PBE run on PdSi, (100) film, about 11 Å thick, with Al for the outermost Si finished: mean distance to the nearest neighbour = 2.442 Å, height between the outermost atoms = 10.27 Å, distance from a replaced site to the nearest atom of the rest of the film = 2.475 Å
LDA run on D023 HfAl3, (1 0 0)-oriented surface, film thickness 5.9 Å finished: mean distance to the nearest neighbour = 2.785 Å, distance between the film's outermost nuclei = 4.151 Å, shortest distance between two atoms = 2.756 Å
PBE run on TiVSi4 in F222, (1 1 0)-oriented surface, film thickness 6.1 Å finished: mean distance to the nearest neighbour = 2.460 Å, distance between the film's outermost nuclei = 5.240 Å, shortest distance between two atoms = 2.434 Å
PBEsol run on W2MoSi6 in Fmmm, (1 1 0)-oriented surface, film thickness 3.9 Å finished: mean distance to the nearest neighbour = 2.384 Å, distance between the film's outermost nuclei = 3.827 Å, shortest distance between two atoms = 2.324 Å
PBEsol run on GeSc2Te4 in I-4m2, (1 0 0)-oriented surface, film thickness 14.6 Å finished: mean distance to the nearest neighbour = 2.805 Å, distance between the film's outermost nuclei = 12.54 Å, shortest distance between two atoms = 2.731 Å
PBE run on LaSb, (001) thin film, ca. 13 Å thick, outermost lanthanum exchanged for scandium finished: mean distance to the nearest neighbour = 3.036 Å, height between the outermost atoms = 9.694 Å, distance from a replaced site to the nearest atom of the rest of the film = 2.872 Å
PBEsol run on CaCo2As2, (101) thin film, ≈11-Å-thick layer with the outermost As substituted by P, indices in the ordered crystal's lattice basis finished: mean distance to the nearest neighbour = 2.350 Å, height between the outermost atoms = 9.877 Å, distance from a replaced site to the nearest atom of the rest of the film = 2.111 Å
PBE run on Y2O3 in R-3c, (0001)-oriented surface, film thickness 7.6 Å finished: mean distance to the nearest neighbour = 2.164 Å, distance between the film's outermost nuclei = 5.919 Å, shortest distance between two atoms = 2.072 Å
PBEsol run on TeSe in P4/mmm, (0 0 1)-oriented surface, film thickness 9.4 Å finished: mean distance to the nearest neighbour = 2.792 Å, distance between the film's outermost nuclei = 5.860 Å, shortest distance between two atoms = 2.654 Å
PBEsol run on rock-salt SrO, (1 1 0)-oriented surface, film thickness 9.1 Å finished: mean distance to the nearest neighbour = 2.450 Å, distance between the film's outermost nuclei = 7.069 Å, shortest distance between two atoms = 2.406 Å
PBE run on LaC2, (001) thin film, ca. 13 Å thick, outermost carbon exchanged for silicon finished: mean distance to the nearest neighbour = 1.889 Å, height between the outermost atoms = 12.49 Å, distance from a replaced site to the nearest atom of the rest of the film = 1.789 Å
PBEsol run on Ba2PbAs2 in Cmc21, (100) surface, 4.5 Å film finished: mean distance to the nearest neighbour = 2.958 Å, distance between the film's outermost nuclei = 4.789 Å, shortest distance between two atoms = 2.853 Å
PBE run on InAlBAs3 in P3m1, (11-20)-oriented surface, film thickness 3.9 Å finished: mean distance to the nearest neighbour = 2.261 Å, distance between the film's outermost nuclei = 3.003 Å, shortest distance between two atoms = 2.002 Å
PBE+D3(BJ) run on VSSe in P3m1, sheet, 1 layer (remark: doubtful) finished: mean distance to the nearest neighbour = 2.387 Å, height between the outermost atoms = 3.067 Å, lattice constant a = 3.218 Å
PBE run on W, (110) thin film, ca. 11 Å thick, outermost tungsten exchanged for iron finished: mean distance to the nearest neighbour = 2.560 Å, height between the outermost atoms = 8.385 Å, distance from a replaced site to the nearest atom of the rest of the film = 2.510 Å
r²SCAN run on TaMoCN in P-6m2, (11-20)-oriented surface, film thickness 4.4 Å finished: mean distance to the nearest neighbour = 2.070 Å, distance between the film's outermost nuclei = 2.870 Å, shortest distance between two atoms = 1.983 Å
PBE run on rutile TiO2 in P42/mnm, (100) surface, 13.9 Å film finished: mean distance to the nearest neighbour = 1.876 Å, distance between the film's outermost nuclei = 13.59 Å, shortest distance between two atoms = 1.839 Å
PBEsol run on La2CdSnO6 in P21/c, (0 0 1)-oriented surface, film thickness 12.0 Å finished: mean distance to the nearest neighbour = 2.132 Å, distance between the film's outermost nuclei = 10.88 Å, shortest distance between two atoms = 1.986 Å
PBEsol run on Ba2N in R-3m, (10-11)-oriented surface, film thickness 16.8 Å finished: mean distance to the nearest neighbour = 2.648 Å, distance between the film's outermost nuclei = 15.24 Å, shortest distance between two atoms = 2.561 Å
r²SCAN run on Ga2S3 in R-3, (11-20)-oriented surface, film thickness 9.3 Å (remark: doubtful: the cells may differ in a second way, such as a distortion that only some of them made, so their differences needn't come from the stated change) finished: mean distance to the nearest neighbour = 2.278 Å, distance between the film's outermost nuclei = 8.907 Å, shortest distance between two atoms = 2.199 Å
PBEsol run on CdSnPAs in R3m, (11-20)-oriented surface, film thickness 4.2 Å finished: mean distance to the nearest neighbour = 2.479 Å, distance between the film's outermost nuclei = 2.866 Å, shortest distance between two atoms = 2.434 Å
PBEsol run on MgZnO2 in P3m1, (11-20) surface, 4.9 Å film finished: mean distance to the nearest neighbour = 1.906 Å, distance between the film's outermost nuclei = 3.295 Å, shortest distance between two atoms = 1.866 Å
PBEsol run on MgAl2 in P-3m1, (0001)-oriented surface, film thickness 21.5 Å finished: mean distance to the nearest neighbour = 2.901 Å, distance between the film's outermost nuclei = 19.27 Å, shortest distance between two atoms = 2.826 Å
PBE run on Fe3Pd in Cmmm, (0 1 0)-oriented surface, film thickness 6.3 Å finished: mean distance to the nearest neighbour = 2.504 Å, distance between the film's outermost nuclei = 4.567 Å, shortest distance between two atoms = 2.460 Å